DFT results

## outward diffusion of F at the Ni/Si-terminated NiSi(111) surface, axes b < a < c, the most weakly bound atom of an adsorbed layer of 5.2 F atoms/nm² (4 per cell), with the others left on the surface, from its most stable site 2.15 to 4.3 Å deep to that up to 2.15 Å deep
BEEF-vdW on rescaled rev-vdW-DF2 geometries results
remark: not checked against measurements
overall barrier (without zero-point energy): 0.84 eV

## aqueous cleavage of the Si-O bond of Si(OH)3-OPO(OH)2 (a cluster model of phosphosilicate glass) by HO2⁻ (keeping its O-O bond), explicit solvation by 3 further H2O, 1 mol dm⁻³ etchant, by an associative mechanism
ωB97M-V/SMD//B3LYP-D4 results
remark: this method missed its lab check
electronic energy of the reactant complex relative to the separated reactants: -166.1 kJ/mol
electronic energy of the first transition state relative to the separated reactants (Si-O forms and 2 H transfers): -102.1 kJ/mol
electronic energy of the intermediate relative to the separated reactants (adduct): -130.0 kJ/mol
electronic energy of the second transition state relative to the separated reactants (Si-O breaks): -114.5 kJ/mol
electronic energy of the product complex relative to the separated reactants: -147.0 kJ/mol

## a Si dangling bond (backed by two Si and one O) with added S near the interface of HfO2/SiO2 on Si(001), 0.6 Å into the Si from interface 1, the upper (001) face of Si against SiO2
HSE06 results
remark: one site in one model; the site was built around H, so may be tight; a lower structure may be missing; the passivant also bonds to other atoms; its rebonding leaves an atom further out short of a bond; not checked against measurements
binding energy (positive if bound) relative to a free S atom (charge 0 before and after): 3.42 eV
binding energy (positive if bound) relative to a free S atom (Fermi level at the VBM of Si): 3.02 eV

## polar Pca2₁ HfO2 with cation-site fractions of 6.25% Y and 6.25% V, stress-free, Hf28Y2V2O64 SQS supercell, one configuration
PBEsol results
mean static permittivity (at fixed strain): 27.2
static permittivity along the long axis a (at fixed strain): 27.2
static permittivity along b (at fixed strain): 27.2
static permittivity along the polar axis c (at fixed strain): 27.2

## 2H-MoS2 (P63/mmc) containing 2.3×10²¹ cm⁻³ substitutional Te_S defects (6.25% of S sites), layered bulk crystal, periodic neutral dopants, pristine r2SCAN+rVV10 cell, no SOC
r2SCAN on r2SCAN+rVV10 geometries results
remark: not checked against measurements
shift on doping of the lowest level into which the conduction band edge splits: -0.105 eV
spectral weight of the lowest level into which the conduction band edge splits: 51 %
shift on doping of the second-lowest level into which the conduction band edge splits: -0.019 eV
spectral weight of the second-lowest level into which the conduction band edge splits: 30 %
shift on doping of the third-lowest level into which the conduction band edge splits: 0.036 eV
spectral weight of the third-lowest level into which the conduction band edge splits: 13 %

## Al(CH3CH(CH2)CH3)3Br adsorbed on Al-terminated D023-ZrAl3(110)
rev-vdW-DF2 results
remark: this method missed its lab check
formation energy (against Al(s), HBr(g), CH4(g) and H2(g)): 4.89 eV

## Si-I, C–Na defect pair (C(Si)–Na(i)), μ_tot(q = 0) = 1 μB, μ_tot(q = -1) = 0 μB
r²SCAN results
remark: one charge is never the lowest (negative U); the pair isn't bound at some charges; such values missed their lab check
emission width at 0 K (hole capture at charge -1): 0.10 eV

## third intermediate in the aqueous cleavage of the Si-N bond of Si(NHSiH3)2(NH2)-NHSiH3 (a cluster model of silicon nitride) by HF2⁻ with NH4⁺, 3 further explicit waters, etchant at 1 mol/L, its parts already together, associative path; at this point: adduct
ωB97M-V/SMD//B3LYP-D4 results
Si-N Wiberg bond order (bond to the leaving group): 0.42
intrinsic atomic orbital charge on the central Si: 1.74 e
intrinsic atomic orbital charge on the leaving N: -0.95 e
Si-F Wiberg bond order (new bond): 0.45